Within r²SCAN-D4//ωB97X-D3(BJ), the vapour-phase ligand metathesis SiH2(CH3)(N(CH3)2) + SiH4 → SiH3N(CH3)2 + SiH3CH3 (remark: not checked against measurements) is found to have an enthalpic barrier at 298 K from infinitely separated reactants along the singlet reaction path of 244.4 kJ mol⁻¹.
A native Si interstitial in LaSi2 (lanthanum disilicide) in I41/amd, tetragonal was studied in PBEsol (remark: the same calculation in r2SCAN missed its lab check on diffusion in compounds; a lower path may exist), where its diffusion barrier within the basal plane with the lowest metastable state along the pathway as the energy zero equals -0.32 eV and its c-direction migration barrier E_m (reference: lowest metastable intermediate on the path) equals 0.17 eV.
Within r²SCAN+rVV10, a surface Ta atom (bonded to H and 10 Ta; level with the adsorbate-free surface's top heavy atom; one of 2 alike) beside reacted AlMe2(OiPr) (split into C5H12AlO (on Ta) and H (on Ta)) on bare Ta(110) surface (coverage 0.81 × 10¹⁴ cm⁻²) (remark: other products may be lower) is found to have a Ta–H bond length of 1.99 angstrom, a smallest bonded Ta–Ta distance of 2.78 angstrom and a maximum Ta–Ta bond length of 3.31 angstrom.
An interstitial O atom neighboring Si on the C site in 4H-silicon carbide (at the h site of C, total magnetic moment 1 μ_B for q = -1 and 0 μ_B for q = -2) was studied in r²SCAN (remark: one charge is never the lowest (negative U); such energies were too low in their lab check), where its vertical electron photoionization energy of the defect in charge state -2 equals 1.28 eV and its vertical emission energy for recombination of a valence band hole with the defect in charge state -2 equals 1.33 eV.
Within r²SCAN+rVV10, Fe adatom on bare WC(0001), W-terminated is found to have a closest W separation at the diffusion saddle point (lowest-barrier hop) of 2.46 angstrom, a z_TS − z_top(clean) for the lowest-barrier hop of 1.94 angstrom, a Bader charge at the transition state for the most favourable hop of 0.03 e and an abs(μ_spin) on the adatom (Hirshfeld, easiest-hop saddle) of 3.01 μ_B.
gaseous POI (name: iodooxophosphorus) was studied in binary-encounter-Bethe (BEB) theory on G0W0 levels//ωB97X-D3(BJ) (remark: not checked against measurements), where its total cross section for ionization by electron impact at 12 eV equals 0.766 Å², its total cross section for ionization by electron impact at 15 eV equals 2.21 Å², its total cross section for ionization by electron impact at 20 eV equals 4.57 Å², its total cross section for ionization by electron impact at 30 eV equals 7.58 Å², its total cross section for ionization by electron impact at 50 eV equals 9.66 Å² and its total cross section for ionization by electron impact at 70 eV equals 9.88 Å².
Within r²SCAN with semicore states, an O atom (bonded to 2 In and 2 Ga at 1.90 to 2.30 Å) in indium gallium oxide (amorphous, 2 In per 1 Ga) (melt-quench model no. 5, without defects) (remark: such values missed their lab check; a learned potential made the glass; the sign means little, as η is near 1) is found to have a ¹⁷O quadrupole coupling C_Q (eQV_zz/h) of 1.99 MHz.
Within r²SCAN, the Σ99 (771)[1-10] symmetric tilt grain boundary in rock-salt MgO (remark: not checked against measurements; a lower structure may exist; may depend on the cell's size) is found to have a GB energy of 1.755 J/m^2 and an excess volume normalized by grain boundary area of 0.07 angstrom.